Crystal & Space group & System & Theory & Work function Φ [eV] \\
\hline
LaIrAs & I41md & (101) surface plane, outermost layer La, subsurface As & r2SCAN & 2.7 \\
YAlSi2 & P-3m1 & (10-12) surface, ending in Al over YSi2 & r2SCAN & 3.7 \\
LiSi2B & P42/nmc & (001) surface, ending in Li over Si & r2SCAN & 3.8 \\
Mo2GaC MAX phase & P63/mmc & (0001) surface, ending in Ga over Mo & r2SCAN & 4.6 \\
TiGe2 & P6222 & (10-10) surface, ending in 2 Ge over Ge & r2SCAN & 4.4 \\
YFe2Ge2 & I4/mmm & (103) surface plane, outermost layer Fe, subsurface Ge & r2SCAN & 4.0 \\
Ta4C3 & R3m & (01-12) surface plane, outermost layer C, subsurface Ta & r2SCAN & 4.7 \\
CoSb2 & Pnnm & (110) surface plane, outermost layer Sb, subsurface Sb and 2 Co & r2SCAN & 4.5 \\
SrAu2Ge2 & I4/mmm & (001) surface, ending in half a plane of Au over Ge & r2SCAN & 4.7 \\
YNiAl2 & Cmcm & (010) surface, ending in Y over 2 Al & r2SCAN & 2.7 \\
TaCoB2 & Pnma & (001) surface plane, outermost layer B, subsurface Ta & r2SCAN & 4.8 \\
LaAuAl & Pnma & (100) surface, ending in La over Al & r2SCAN & 2.2 \\
La2Mg4IrPd & Amm2 & (001) surface plane, outermost layer half a layer of La, subsurface La, 2 Mg and Pd & r2SCAN & 2.5 \\
Ca3MgPd3 & Cmcm & (100) surface plane, outermost layer Ca3MgPd3, subsurface Ca3MgPd3 & r2SCAN & 3.2 \\
Co2B & Fddd & (001) surface plane, outermost layer Co, subsurface 2 B & r2SCAN & 4.4 \\
PtZn2Ga & P63/mmc & (10-10) surface, ending in half a plane of Ga over PtZn2 & r2SCAN & 4.3 \\